Within harmonic transition-state theory on rev-vdW-DF2, the reaction Hf(N(CH3)2)3N* + H* → Hf(N(CH3)2)2N* + HN(CH3)2* on Hf/N-terminated HfN(100) (remark: this method missed its lab check on barriers; a much lower path may exist) is found to have a common logarithm of the rate constant of the forward reaction in s⁻¹ per site, at 200 °C and unit coverages of -10.2, a common logarithm of the rate constant of the forward reaction in s⁻¹ per site, at 300 °C and unit coverages of -6.1, a common logarithm of the rate constant of the forward reaction in s⁻¹ per site, at 400 °C and unit coverages of -3.3 and a log10 of the backward rate constant in site⁻¹ s⁻¹ at 300 °C and unit coverages of 1.6.